Calculated properties

Hf₃NiCo₂ (#164) by PET-OMat-S (machine-learned potential) → mean atomic volume 15.7 Å³/atom
ScPt₅Sb (#123), ε_[100] = +1.2%, uniaxial by HSE → mean atomic volume 17.2 Å³/atom
BiFe2AlO6 (P4/mmm) by GGA-PBEsol (remark: doubtful) → mean atomic volume 10.4 Å³/atom
C₂H₁₂Ga₂N₂ (#14) by HSE06+BSE → binding energy E_bind of the lowest momentum-direct exciton 1.295 eV, energy of the lowest optically active exciton 4.915 eV, index of refraction at 589 nm (excitons included) 1.836
Cu₂In (#62) by r²SCAN → D_calc 9.034 g/cm^3, mean NN distance 2.629 Å, length of lattice vector a 5.464 Å, cell length b 4.003 Å, length of lattice vector c 8.131 Å, Cu-site bond length averaged over the 12 nearest neighbours 2.752 Å
SiGe₇ (#115), ε_[001] = -3%, uniaxial by GGA-PBEsol → mean atomic volume 22.3 Å³/atom
Ti₅VSn₂O₂ (#38), pressure: 6 GPa by GGA-PBEsol → calculated VBM–CBM gap 0.00 eV
KHCl₂ (#11) by r2SCAN+rVV10 → shortest interatomic distance involving K 2.995 Å
LuCu₆N₈ (#225) by PBEsol+SOC (remark: doubtful: the run may have ended in a false, metastable or unconverged electronic or spin state) → magnetic moment per atom 0.00 μB/atom
BaCaCu₄O₆ (#25) by PBEsol+DMFT → maximum long-time d-shell magnetic moment in the paramagnetic phase 0.350 μ_B, max. instantaneous d moment 0.917 μ_B, ratio of the quasiparticle effective mass to the band mass 1.909
LiCrSe₂ (#164) by PBEsol+DMFT → maximum long-time d-shell magnetic moment in the paramagnetic phase 3.163 μ_B, max. instantaneous d moment 3.368 μ_B
Bi2In2Se3Te3 (R3m) by rev-vdW-DF2 (remark: doubtful: the gap is so narrow that the bands may be inverted) → hole effective mass (harmonic mean over directions) 0.387 m_0
CsRb2ReO4 (P-42c) by GGA-PBEsol → conduction-band effective mass 2.55 m_0
Cd₃MgO (#221) by r²SCAN → D_calc 6.268 g/cm^3, mean NN distance 2.513 Å, length of lattice vector a 4.642 Å, Cd-site bond length averaged over the 2 nearest neighbours 2.321 Å
Rb₂MnFeC₆N₆ (#225), ε_[111] = +0.5%, uniaxial by AM05 → average DOS within approximately ±0.4 eV of the Fermi level 0.269 states/eV per atom, spin polarization P close to the Fermi level -88.74 %, largest single-site spin moment (m_max) 0.871 μ_B
WCoGe (#62) by N12 → mean atomic volume 13.1 Å³/atom
Zn₂AsN₃ (#36) by GGA-PBEsol → mean atomic volume 11.5 Å³/atom
MgBeZn₄S₆ (#8), ε_[100] = -2%, uniaxial by HSE → calculated smallest valence-to-conduction band gap at the same k-point 3.813 eV, hole effective mass (harmonic mean over directions) 0.587 m_0, E(ε) − E(0) 2.327 meV atom⁻¹, uniaxial stress (+ tensile, − compressive) -1.833 GPa
MnGeTe₃ (#148), spins antiparallel between neighbouring (101̄0) planes by rev-vdW-DF2 → magnetic moment per atom 0.00 μB/atom
AgNi2VS4 (P-42m), +1% biaxial strain in the (001) plane by v2-sregTM (remark: doubtful: the average over energy may be far from the value at the Fermi level itself, and can even change the other way) → average DOS within approximately ±0.2 eV of the Fermi level 0.593 states/eV per atom
Hf₃Ta₄TiSi₄ (#38), -1% (001) biaxial strain by r²SCAN → calculated VBM–CBM gap 0.00 eV
HfTiTe₄ (#74) by r2SCAN+rVV10 → average DOS within approximately ±0.4 eV of the Fermi level 0.341 states/eV per atom
Cs₂FeSe₂O₆ (#166) by r²SCAN (remark: without LO-TO splitting) → top zone-centre optical mode 772 cm-1
NbMo₂CrN₂ (#99), +3% (001) biaxial strain by r²SCAN (remark: doubtful) → magnetic moment per atom 0.41 μB/atom